First-principles data

Formula	Space group	Case	Method	Result
Eu2O6TaY	P2_1/c, no. 14	-	r²SCAN	Bader partial charge averaged over Eu sites 1.62 e; Bader partial charge averaged over Y sites 2.19 e; Bader partial charge averaged over Ta sites 2.95 e; Bader partial charge averaged over O sites -1.40 e
Li4O6ReZn	C2, no. 5	-	HSE	max. abs. magnetic moment per Re atom (within atomic spheres) 0.44 μB
BaNiSn2	R-3m, no. 166	-	r²SCAN	position of the reflectivity dip 600 nm; dip reflectance 34 %
BaO12P2W2	P2_1/c, no. 14	-	r²SCAN	compression modulus 67 GPa
F7RhZn	Imma, no. 74	-	HSE	calculated VBM–CBM gap 2.12 eV
CeRh2P2	P4/nmm	-	r²SCAN	average Bader volume per Ce atom 18.6 Å^3; average Bader volume per Rh atom 16.5 Å^3; average Bader volume per P atom 15.3 Å^3
AuCo2Ta2	P4/mbm, no. 127	-	r²SCAN	Im ε_inter at ħω = 3 eV 22; Im ε_inter at ħω = 5 eV 13
Al9Ca2Sr3	R-3m, no. 166	-	r²SCAN	intensity reflection coefficient at 450 nm 60 %; intensity reflection coefficient at 550 nm 56 %; intensity reflection coefficient at 633 nm 54 %; intensity reflection coefficient at 650 nm 54 %
AgF6RhTl	P312, no. 149	-	HSE	calculated min. direct gap 1.26 eV
PdGeSbO6	C2/c	-	r²SCAN	onset of opposite-spin states below the top of the valence band 0.40 eV; energy separation between the spin-up and spin-down conduction band minima 0.25 eV
IrMg3Pt2Y3	P-62m, no. 189	193Ir nuclear gamma resonance (NGR) spectrum	r²SCAN	chemical isomer shift of Ir relative to iridium metal 1.82 mm/s
Cs3NaMn2Cl9	P-3m1	-	r2SCAN+U+rVV10	N(E_F) 0.15 per eV per atom
Br2Cl4Rb2Tc	I4/mmm, no. 139	-	r2SCAN+rVV10	largest sphere-integrated spin magnetic moment 2.07 μB
As4CuPdSr2	Amm2, no. 38	-	r²SCAN	Im ε_inter at ħω = 0.5 eV 36; Im ε_inter at ħω = 0.75 eV 32; Im ε_inter at ħω = 1 eV 19; Im ε_inter at ħω = 1.25 eV 12; Im ε_inter at ħω = 1.5 eV 8.7; Im ε_inter at ħω = 2 eV 7.1
La4RhIn12	Im-3m	-	r²SCAN	modulus of rigidity (G) 40.2 GPa; Young's modulus 99.5 GPa; ν 0.24; density ρ 7.71 g/cm³; modulus of hydrostatic compression 63.4 GPa; universal anisotropic index 0.00
BrClCs2F8	Immm, no. 71	-	r²SCAN	Bader partial charge averaged over Cs sites 0.95 e; Bader partial charge averaged over Br sites 1.52 e; Bader partial charge averaged over Cl sites 1.21 e; Bader partial charge averaged over F sites -0.58 e